DFT results

[rev-vdW-DF2] SnGeSe2 (Pmc21), neutral Sn vacancy, 32-atom cell: mean radial displacement of the defect's first coordination shell (positive outward) = 0.063 angstrom, maximum displacement of a host atom from its unrelaxed position = 0.269 angstrom
[r²SCAN] Pt1 Rh1 (R-3m), neutral rhodium-on-platinum antisite defect (Rh_Pt), 32-atom supercell: mean radial displacement of the defect's first coordination shell (positive outward) = -0.020 angstrom, maximum displacement of a host atom from its unrelaxed position = 0.022 angstrom
[GGA-PBEsol] Al1 In1 N2 (R-3m), neutral indium monovacancy (V_In), 28-atom supercell: mean radial displacement of the defect's first coordination shell (positive outward) = 0.116 angstrom, maximum displacement of a host atom from its unrelaxed position = 0.117 angstrom
[r²SCAN] In3 Te4 (Fd-3m), neutral indium monovacancy (V_In) (4-fold site), 28-atom supercell: mean radial displacement of the defect's first coordination shell (positive outward) = -0.063 angstrom, maximum displacement of a host atom from its unrelaxed position = 0.218 angstrom
[PBE+D3(BJ)] WMo2ReSe8 (Pmm2), neutral Re-on-Mo antisite (site 1 of 2), 24-atom cell: mean radial displacement of the defect's first coordination shell (positive outward) = -0.004 angstrom, maximum displacement of a host atom from its unrelaxed position = 0.021 angstrom
[GGA-PBEsol] Mg2GeSiN4 (Pc), neutral Ge-on-Mg antisite (site 2 of 2), 32-atom cell: mean radial displacement of the defect's first coordination shell (positive outward) = 0.120 angstrom, maximum displacement of a host atom from its unrelaxed position = 0.463 angstrom
[r²SCAN] HfTiN2 (Pmmn), neutral Hf vacancy, 32-atom cell: mean radial displacement of the defect's first coordination shell (positive outward) = 0.064 angstrom, maximum displacement of a host atom from its unrelaxed position = 0.102 angstrom
[GGA-PBEsol] HfTa4C5 (R-3m), neutral C vacancy (site 1 of 3), 40-atom cell: mean radial displacement of the defect's first coordination shell (positive outward) = 0.052 angstrom, maximum displacement of a host atom from its unrelaxed position = 0.066 angstrom
[r²SCAN] Ag1 In2 Na3 (Fd-3m), neutral silver monovacancy (V_Ag), 24-atom supercell: mean radial displacement of the defect's first coordination shell (positive outward) = -0.031 angstrom, maximum displacement of a host atom from its unrelaxed position = 0.054 angstrom
[GGA-PBEsol] tetragonal Pt3Al (P4/mbm), neutral platinum monovacancy (V_Pt) (site 2 of 3), 32-atom supercell: mean radial displacement of the defect's first coordination shell (positive outward) = -0.043 angstrom, maximum displacement of a host atom from its unrelaxed position = 0.058 angstrom
[GGA-PBE] NiAsSe (P213), neutral Ni vacancy, 24-atom cell: mean radial displacement of the defect's first coordination shell (positive outward) = -0.005 angstrom, maximum displacement of a host atom from its unrelaxed position = 0.064 angstrom
[GGA-PBE] Ba1 Nb2 O6 Sr1 (P4/mmm), neutral oxygen monovacancy (V_O) (4-fold site), 30-atom supercell: mean radial displacement of the defect's first coordination shell (positive outward) = -0.011 angstrom, maximum displacement of a host atom from its unrelaxed position = 0.062 angstrom
[r²SCAN] Ba1 Hg1 (Pm-3m), neutral barium monovacancy (V_Ba), 32-atom supercell: mean radial displacement of the defect's first coordination shell (positive outward) = 0.149 angstrom, maximum displacement of a host atom from its unrelaxed position = 0.185 angstrom
[GGA-PBE] In1 N4 Sc3 (Fmmm), neutral nitrogen monovacancy (V_N) (site 1 of 3), 32-atom supercell: mean radial displacement of the defect's first coordination shell (positive outward) = 0.048 angstrom, maximum displacement of a host atom from its unrelaxed position = 0.142 angstrom
[GGA-PBE] ScAl3N4 (Pm-3m), neutral N vacancy (next to 4 Al and 2 Sc), 32-atom cell: mean radial displacement of the defect's first coordination shell (positive outward) = 0.015 angstrom, maximum displacement of a host atom from its unrelaxed position = 0.182 angstrom
[GGA-PBE] As5 Bi3 (R3m), neutral bismuth-on-arsenic antisite defect (Bi_As) (next to 3 Bi), 32-atom supercell: mean radial displacement of the defect's first coordination shell (positive outward) = 0.167 angstrom, maximum displacement of a host atom from its unrelaxed position = 0.168 angstrom
[r²SCAN] NbWMo (P3m1), neutral Mo vacancy, 27-atom cell: mean radial displacement of the defect's first coordination shell (positive outward) = -0.044 angstrom, maximum displacement of a host atom from its unrelaxed position = 0.166 angstrom
[r²SCAN] C2 Ge3 Si4 Sn1 (Cm), neutral carbon monovacancy (V_C) (next to 2 Si), 30-atom supercell (remark: doubtful: the result may have an error that comes from the set-up or the analysis): mean radial displacement of the defect's first coordination shell (positive outward) = -0.361 angstrom
[GGA-PBEsol] disodium selenate (Na2SeO4) (Fddd), neutral sodium-on-selenium antisite defect (Na_Se), 28-atom supercell: mean radial displacement of the defect's first coordination shell (positive outward) = 0.399 angstrom, maximum displacement of a host atom from its unrelaxed position = 0.569 angstrom
[GGA-PBEsol] zinc-blende GaP (F-43m), neutral Ga vacancy, 32-atom cell: mean radial displacement of the defect's first coordination shell (positive outward) = -0.152 angstrom, maximum displacement of a host atom from its unrelaxed position = 0.152 angstrom
[PBE+D3(BJ)] S1 Se7 W4 (P3m1), neutral selenium monovacancy (V_Se) (site 3 of 7), 36-atom supercell: mean radial displacement of the defect's first coordination shell (positive outward) = -0.078 angstrom, maximum displacement of a host atom from its unrelaxed position = 0.087 angstrom
[GGA-PBE] Al2 La1 O6 Y1 (R32), neutral yttrium monovacancy (V_Y), 40-atom supercell: mean radial displacement of the defect's first coordination shell (positive outward) = 0.235 angstrom, maximum displacement of a host atom from its unrelaxed position = 0.235 angstrom
[GGA-PBEsol] Nb1 O5 Ta1 (P2/m), neutral oxygen monovacancy (V_O) (site 6 of 6), 28-atom supercell: mean radial displacement of the defect's first coordination shell (positive outward) = 0.456 angstrom, maximum displacement of a host atom from its unrelaxed position = 0.467 angstrom
[PBE+D3(BJ)] Sb4As3Br3 (P-1), neutral Sb vacancy (site 2 of 2), 40-atom cell: mean radial displacement of the defect's first coordination shell (positive outward) = -0.034 angstrom, maximum displacement of a host atom from its unrelaxed position = 0.962 angstrom
[rev-vdW-DF2] Mo1 Se2 Te2 W1 (P3m1), neutral tellurium monovacancy (V_Te) (site 3 of 4), 36-atom supercell: mean radial displacement of the defect's first coordination shell (positive outward) = -0.213 angstrom, maximum displacement of a host atom from its unrelaxed position = 0.248 angstrom
[GGA-PBE] Mo1 N2 W1 (Pmm2), neutral tungsten monovacancy (V_W), 32-atom supercell: mean radial displacement of the defect's first coordination shell (positive outward) = 0.072 angstrom, maximum displacement of a host atom from its unrelaxed position = 0.099 angstrom
[r²SCAN] dhcp Al (P63/mmc), neutral Al vacancy (site 1 of 2), 36-atom cell: mean radial displacement of the defect's first coordination shell (positive outward) = -0.029 angstrom, maximum displacement of a host atom from its unrelaxed position = 0.035 angstrom
[GGA-PBEsol] Be2MnCo (Fm-3m), neutral Mn-on-Be antisite, 32-atom cell (remark: doubtful): mean radial displacement of the defect's first coordination shell (positive outward) = 0.056 angstrom, maximum displacement of a host atom from its unrelaxed position = 0.059 angstrom
[GGA-PBEsol] Mg2 O6 Si1 Ti1 (R3), neutral titanium monovacancy (V_Ti), 40-atom supercell: mean radial displacement of the defect's first coordination shell (positive outward) = 0.179 angstrom, maximum displacement of a host atom from its unrelaxed position = 0.314 angstrom
[GGA-PBE] Pb3SSeTe (P3m1), neutral Pb vacancy (next to 3 S and 3 Se), 24-atom cell: mean radial displacement of the defect's first coordination shell (positive outward) = 0.168 angstrom, maximum displacement of a host atom from its unrelaxed position = 0.292 angstrom
[GGA-PBEsol] Ge1 N4 Si2 (Imma), neutral silicon-on-germanium antisite defect (Si_Ge), 28-atom supercell: mean radial displacement of the defect's first coordination shell (positive outward) = -0.064 angstrom, maximum displacement of a host atom from its unrelaxed position = 0.071 angstrom
[GGA-PBE] Al1 Ga1 In2 O6 (P-6m2), neutral indium monovacancy (V_In), 30-atom supercell: mean radial displacement of the defect's first coordination shell (positive outward) = 0.249 angstrom, maximum displacement of a host atom from its unrelaxed position = 0.265 angstrom